With r2SCAN, for the best-conducting or the mean polarisation, we obtain for InThSe (P4/nmm, #129) (wavelength: 633, thickness: 10) an energy of the lowest plasmon for the best-conducting or the mean polarisation of 13.61 eV.

With r2SCAN, for the best-conducting or the mean polarisation, we obtain for Zr3In (Pm-3m, #221) an energy of the lowest plasmon for the best-conducting or the mean polarisation of 15.82 eV.

With r2SCAN, for the best-conducting or the mean polarisation, we obtain for LuCoC2 (Amm2, #38) an energy of the lowest plasmon for the best-conducting or the mean polarisation of 15.68 eV.

With PBEsol, for the best-conducting or the mean polarisation, we obtain for BaMg3Te (P-6m2) (wavelength: 532, thickness: 10) an energy of the lowest plasmon for the best-conducting or the mean polarisation of 10.19 eV.

With r2SCAN, for the best-conducting or the mean polarisation, we obtain for Li2RhAs (F-43m, #216) (remark: above a zero of ε1 at 3.22 eV that is too damped to count) an energy of the lowest plasmon for the best-conducting or the mean polarisation of 16.44 eV.

With r2SCAN+rVV10, for the best-conducting or the mean polarisation, we obtain for CaIn2Te (I4/mmm) (remark: above a zero of ε1 at 2.89 eV that is too damped to count) an energy of the lowest plasmon for the best-conducting or the mean polarisation of 12.84 eV.

With r2SCAN, for the best-conducting or the mean polarisation, we obtain for YMgPd (P-62m, #189) an energy of the lowest plasmon for the best-conducting or the mean polarisation of 11.77 eV.

With r2SCAN, for the best-conducting or the mean polarisation, we obtain for LuNiIn4 (Cmcm, #63) an energy of the lowest plasmon for the best-conducting or the mean polarisation of 12.41 eV.